r2SCAN ΔSCF predicts that an O atom (neighbours Ga at 1.83 Å (which has 3 O), Zn at 1.90 Å (4 O), Zn at 1.97 Å (4 O); 1.8 Å from the defect) at an O vacancy with one H 3.5 Å away (charge -1; as H on metal; the missing O was bonded to 2 Ga and 1 Zn; the metals nearest to the vacant site are Ga at 1.3 Å, Ga at 1.8 Å, Zn at 2.1 Å, Ga at 3.2 Å and Ga at 3.5 Å) in a-Ga-Zn-O (cation ratio Ga:Zn = 2:1) (remark: not checked against measurements; a learned potential made the glass; metals trap two of the electrons; without the cell's charged background, about 0.2 eV higher per unit of positive charge) has an O 1s BE shift vs. mean O BE of the defect-free film of -1.25 eV. LAK ΔSCF on r2SCAN geometries predicts that an O atom (neighbours Ga at 1.90 Å (which has 5 O), Zn at 1.93 Å (4 O), Zn at 1.97 Å (5 O), In at 2.64 Å (5 O); 2.66 Å from the defect) at an O vacancy (charge +2; the missing O was bonded to 2 In, 1 Ga and 1 Zn; nearest metals In at 2.4 Å, In at 2.5 Å, Ga at 2.6 Å, Zn at 2.9 Å and Zn at 3.0 Å) in amorphous indium gallium zinc oxide with an atomic ratio of In:Ga:Zn = 3:2:1 (remark: not checked against measurements; a learned potential made the glass; without the cell's charged background, about 0.2 eV higher per unit of positive charge) has an O 1s BE shift vs. mean O BE of the defect-free film of 0.11 eV. HSE06 ΔSCF gives an O atom (bonded to 2 Si at 1.59 to 1.66 Å with an angle of 152°; 3.5 Å from the defect's centre; 0.7 Å into the Si from the interface) at P on Si's site with added H (charge +2; 2.7 Å into the Si from the interface) in a stack of SiO2 on Si(001) (remark: atoms' shifts narrowly missed their lab check; one small model of the interface) a change in the same atom's O 1s binding energy on introducing the defect of 1.39 eV. r2SCAN ΔSCF predicts that O on S's site next to Ta on Mo's site in 2H-MoS2 (space group P63/mmc) (2H polytype, at the measured lattice, charge -1, atom: O with 1 Ta at 2.06 Å and 2 Mo at 2.08 Å, part of the defect) (remark: such values missed their lab check) has an O 1s core-level shift with respect to O_S in the 0 charge state of -0.51 eV, an O 1s initial-state CLS vs. O_S (q = 0) of -0.66 eV and a final-state relaxation contribution to the O 1s BE shift (reference: O on the S sublattice at charge 0) of 0.15 eV. PBEsol ΔSCF on HSE06 geometries predicts that an O atom (bonded to 3 Al at 1.81 to 1.95 Å; 2.6 Å from the defect's centre; 3.1 Å into the amorphous Al2O3 from the interface at the Ga face (0001) of GaN) at an O vacancy (charge 0; 1.1 Å into the amorphous Al2O3 from the interface at the Ga face (0001) of GaN) in a stack of Al2O3 film on the GaN(0001) substrate (remark: atoms' shifts narrowly missed their lab check; one small model of the interface; the glass has partly ordered) has an oxygen 1s binding energy minus its average over the interior of the amorphous Al2O3 lacking the defect of -0.43 eV, an oxygen 1s chemical shift excluding final-state screening, referred to the average photoemission line inside the amorphous Al2O3 film without the defect of -0.01 eV and a final-state term in ΔEB(O 1s), taking the interior mean of the defect-free amorphous Al2O3 as zero of -0.42 eV. HSE06 ΔSCF predicts that an O atom (bonded to 2 Hf at 2.08 to 2.22 Å and 1 Zr at 2.11 Å; 4.0 Å from the defect's centre; 4.6 Å into the orthorhombic Hf0.5Zr0.5O2 from the interface) at interstitial H (charge -1; 4.2 Å into the orthorhombic Hf0.5Zr0.5O2 from the interface) in a stack of orthorhombic Hf0.5Zr0.5O2(100) slab supported on non-crystalline SiO2 (remark: atoms' shifts narrowly missed their lab check; one small model of the interface; the alloy is an ordered stand-in) has a change in the same atom's O 1s binding energy on introducing the defect of -0.21 eV. r2SCAN ΔSCF predicts that an O atom (of a hydroxyl; neighbours Ga at 1.88 Å (which has 4 O), Zn at 1.99 Å (4 O); H at 0.985 Å; 0.99 Å from the defect) at interstitial H (charge -1; as a hydroxyl; nearest metals Zn at 2.4 Å, Ga at 2.5 Å, Ga at 2.6 Å, Zn at 2.6 Å and Ga at 2.9 Å) in amorphous Ga-Zn oxide (Ga:Zn = 1:1) (remark: a learned potential made the glass; metals trap two of the electrons; without the cell's charged background, about 0.2 eV higher per unit of positive charge) has an O 1s BE shift vs. mean O BE of the defect-free film of 1.00 eV. r2SCAN ΔSCF on r2SCAN+rVV10 geometries predicts that an O atom (bonded to P, and to 2 Mo of the surface) of intact adsorbed BuPO3H2 on bare (110)-oriented molybdenum surface (θ = 0.65 nm⁻²) (remark: not checked against measurements) has a core-level O 1s binding-energy shift (relative to O bonded to P in gaseous BuPO3H2, after adding the adsorbate-free surface's work function) of 0.31 eV, an initial-state part of the O 1s shift (relative to O bonded to P in gaseous BuPO3H2, after adding the adsorbate-free surface's work function) of 3.17 eV and a final-state (screening) part of the O 1s shift (relative to O bonded to P in gaseous BuPO3H2, after adding the adsorbate-free surface's work function) of -2.86 eV. LAK ΔSCF on r2SCAN geometries gives an O atom (neighbours Zn at 1.91 Å (which has 4 O), Zn at 1.93 Å (4 O), Zn at 2.02 Å (4 O), Zn at 2.03 Å (4 O)) in a-Ga-Zn-O (cation ratio Ga:Zn = 1:2) (melt-quench model no. 7, without defects) (remark: not checked against measurements; a learned potential made the glass) an O 1s BE shift vs. mean O BE of the defect-free film of -0.46 eV. r2SCAN ΔSCF gives an O atom (of a hydroxyl; neighbours Ga at 1.90 Å (which has 4 O), Zn at 2.03 Å (4 O), Zn at 2.15 Å (5 O); H at 1.022 Å; 1.02 Å from the defect) at interstitial H (charge -1; as a hydroxyl; nearest metals Ga at 2.3 Å, Zn at 2.4 Å, Zn at 2.5 Å, Zn at 2.6 Å and In at 2.6 Å) in amorphous InGaZnO4 (cooled at 3 K/ps) (remark: a learned potential made the glass; it may ionize in a larger cell; metals trap two of the electrons, and in HSE06 such forms are almost never as stable as charge +1; without the cell's charged background, about 0.2 eV higher per unit of positive charge) an O 1s BE shift vs. mean O BE of the defect-free film of 0.87 eV. PBEsol ΔSCF on r2SCAN geometries predicts that a lithium atom occupying a zirconium lattice site in monoclinic ZrO2 (charge -1, atom: O with 1 O at 1.49 Å, 1 Li at 2.08 Å and 1 Zr at 2.17 Å, 2.1 Å from the defect) (remark: such values missed their lab check) has an O 1s BE shift referenced to the same crystallographic site in the pristine host of 1.57 eV and an O 1s XPS chemical shift vs. the mean of all oxygen sites in the defect-free crystal of 1.35 eV. HSE06 ΔSCF on r2SCAN geometries gives a silicon atom occupying an aluminum lattice site neighboring a lanthanum atom occupying an aluminum lattice site in sapphire (Al2O3) (charge -1, atom: O with 1 Si at 1.69 Å, 2 Al at 1.87 to 2.01 Å and 1 La at 2.42 Å, 1.7 Å from the defect) (remark: such values missed their lab check) a change in oxygen 1s binding energy from its perfect-crystal value of 0.01 eV. LAK ΔSCF on r2SCAN geometries gives an O atom (neighbours Ga at 1.86 Å (which has 4 O), Zn at 2.02 Å (4 O), In at 2.24 Å (5 O), In at 2.43 Å (6 O); 2.14 Å from the defect) at an O vacancy (charge +2; the missing O was bonded to 2 In and 1 Ga; nearest metals In at 2.0 Å, Ga at 2.1 Å, In at 2.7 Å, Zn at 3.1 Å and Ga at 3.1 Å) in amorphous indium gallium zinc oxide with an atomic ratio of In:Ga:Zn = 4:1:1 (remark: not checked against measurements; a learned potential made the glass; without the cell's charged background, about 0.2 eV higher per unit of positive charge) an O 1s BE shift vs. mean O BE of the defect-free film of 0.69 eV. HSE06 ΔSCF gives an O atom (bonded to 1 Al at 1.78 Å and 2 Ga at 1.85 to 2.02 Å; 1.9 Å from the defect's centre; 0.7 Å into the amorphous Al2O3 from the interface) at an O vacancy (charge +2; 0.8 Å into the β-Ga2O3 from the interface) in a stack of amorphous Al2O3 on the (-201) surface of β-Ga2O3 (remark: atoms' shifts narrowly missed their lab check; one small model of the interface; the glass has partly ordered; includes a wider rearrangement of the stack) a change in the same atom's O 1s binding energy on introducing the defect of 0.62 eV. r2SCAN ΔSCF on HSE06 geometries predicts that an O atom (bonded to 2 Si at 1.64 to 1.65 Å with an angle of 144°; 2.0 Å from the defect's centre; 0.1 Å into the Si from the Si/SiO2 interface at the channel's upper face) at a Si dangling bond (backed by two Si and one O) with added F (charge 0; 0.1 Å into the amorphous SiO2 from the Si/SiO2 interface at the channel's upper face) in a stack of La-doped HfO2/SiO2 bilayer on the Si(001) substrate (remark: atoms' shifts narrowly missed their lab check; one small model of the interface; includes this model's interface dipole) has an O 1s binding energy shift with respect to the average peak position within the amorphous SiO2 on top of the channel without the defect of -0.95 eV. HSE06 ΔSCF on r2SCAN geometries predicts that a silicon atom occupying a hafnium lattice site neighboring a barium atom occupying a hafnium lattice site in monoclinic HfO2 (charge -2, atom: O with 1 Si at 1.65 Å, 1 Hf at 2.17 Å and 1 Ba at 2.48 Å, 1.6 Å from the defect) (remark: such values missed their lab check) has an O 1s BE shift referenced to the same crystallographic site in the pristine host of -0.64 eV and an O 1s XPS chemical shift vs. the mean of all oxygen sites in the defect-free crystal of -0.90 eV. LAK ΔSCF on r2SCAN geometries gives an O atom (neighbours Zn at 2.01 Å (which has 4 O), In at 2.03 Å (4 O), In at 2.17 Å (6 O), In at 2.23 Å (6 O); 3.92 Å from the defect) at an O vacancy (charge +2; the missing O was bonded to 3 In and 1 Zn; nearest metals In at 2.3 Å, Zn at 2.4 Å, In at 2.7 Å, In at 2.8 Å and In at 3.0 Å) in a-In-Zn-O (cation ratio In:Zn = 2:1) (remark: not checked against measurements; a learned potential made the glass; includes a lasting rearrangement of the glass; without the cell's charged background, about 0.2 eV higher per unit of positive charge) an O 1s BE shift vs. mean O BE of the defect-free film of 0.71 eV. HSE06 ΔSCF on r2SCAN geometries predicts that an O atom (neighbours Ga at 1.92 Å (which has 4 O), Ga at 2.00 Å (4 O), Ga at 2.01 Å (5 O), Ga at 2.34 Å (5 O); 2.07 Å from the defect) at an O vacancy (charge +2; the missing O was bonded to 3 Ga; nearest metals Ga at 1.7 Å, Ga at 2.1 Å, Ga at 2.8 Å, Ga at 3.1 Å and Ga at 3.6 Å) in non-crystalline Ga2O3 (remark: not checked against measurements; a learned potential made the glass; includes a lasting rearrangement of the glass; without the cell's charged background, about 0.2 eV higher per unit of positive charge) has an O 1s BE shift vs. mean O BE of the defect-free film of 0.96 eV. r2SCAN ΔSCF on HSE06 geometries gives an O atom (bonded to 2 Si at 1.62 to 1.65 Å with an angle of 118°; 4.5 Å from the defect's centre; 0.5 Å into the amorphous SiO2 from the interface) at an O vacancy (charge 0; 1.7 Å into the amorphous SiO2 from the interface) in a stack of SiO2/4H-SiC(11-20) (remark: atoms' shifts narrowly missed their lab check; one small model of the interface) a change in the same atom's O 1s binding energy on introducing the defect of 0.00 eV. LAK ΔSCF on r2SCAN geometries gives an O atom (bonded to 2 Hf at 2.00 to 2.20 Å and 1 Ta at 2.02 Å; 3.7 Å from the defect's centre; 1.8 Å into the monoclinic HfO2(001) from the electrode's outer plane) at Al on Hf's site (3.2 Å into the monoclinic HfO2(001) from the electrode's outer plane) in a stack of TaN(001)/m-HfO2(001)/TaN(001) MIM structure (remark: atoms' shifts narrowly missed their lab check; one small model of the interface; the stack has a lower, rebuilt form; includes a wider rearrangement of the stack; atoms move off their sites) a change in the same atom's O 1s binding energy on introducing the defect of -0.36 eV. HSE06 ΔSCF on r2SCAN geometries gives an O atom (of a hydroxyl; neighbours Zn at 1.96 Å (which has 4 O), Ga at 2.15 Å (5 O), In at 2.31 Å (5 O); H at 0.991 Å; 0.99 Å from the defect) at interstitial H (charge -1; as a hydroxyl; nearest metals Ga at 2.4 Å, In at 2.5 Å, Ga at 2.5 Å, Zn at 2.6 Å and Zn at 2.6 Å) in amorphous indium gallium zinc oxide with an atomic ratio of In:Ga:Zn = 5:1:6 (remark: a learned potential made the glass; it may ionize in a larger cell; metals trap two of the electrons, and in HSE06 such forms are almost never as stable as charge +1; includes a lasting rearrangement of the glass; without the cell's charged background, about 0.2 eV higher per unit of positive charge) an O 1s BE shift vs. mean O BE of the defect-free film of 1.19 eV. r2SCAN ΔSCF predicts that an O atom (neighbours Ga at 1.81 Å (which has 4 O), Zn at 1.89 Å (4 O), Zn at 1.93 Å (3 O); 3.2 Å from the defect) at an O vacancy holding one H (charge -1; as H on metal; the missing O was bonded to 1 Ga and 3 Zn; nearest metals Zn at 1.7 Å, Ga at 1.8 Å, Zn at 2.1 Å, Zn at 2.1 Å and Ga at 3.4 Å) in amorphous indium gallium zinc oxide with an atomic ratio of In:Ga:Zn = 1:3:6 (remark: not checked against measurements; a learned potential made the glass; it may ionize in a larger cell; metals trap two of the electrons, and in HSE06 such forms are almost never as stable as charge +1; without the cell's charged background, about 0.2 eV higher per unit of positive charge) has an O 1s BE shift vs. mean O BE of the defect-free film of -0.42 eV. PBEsol ΔSCF on r2SCAN+rVV10 geometries gives an O atom (bonded to C, and to Cu of the surface; accepting an H bond from O) of intact adsorbed 2,2,6,6-tetramethyl-3,5-heptanedione (enol) on bare (111)-oriented copper surface (θ = 0.67 nm⁻²) (remark: not checked against measurements) a core-level O 1s binding-energy shift (relative to O bonded to C in gaseous Hthd, after adding the adsorbate-free surface's work function) of -0.80 eV. r2SCAN ΔSCF gives an O atom (of a hydroxyl; neighbours In at 2.15 Å (which has 6 O), In at 2.36 Å (6 O), In at 2.47 Å (6 O); H at 0.972 Å; 0.97 Å from the defect) at interstitial H (charge -1; as a hydroxyl; nearest metals In at 2.7 Å, In at 2.9 Å, Ga at 3.1 Å, Ga at 3.2 Å and In at 3.2 Å) in amorphous indium gallium zinc oxide with an atomic ratio of In:Ga:Zn = 1:2:1 (remark: a learned potential made the glass; metals trap two of the electrons, and in HSE06 such forms are almost never as stable as charge +1; includes a lasting rearrangement of the glass; without the cell's charged background, about 0.2 eV higher per unit of positive charge) an O 1s BE shift vs. mean O BE of the defect-free film of 1.05 eV.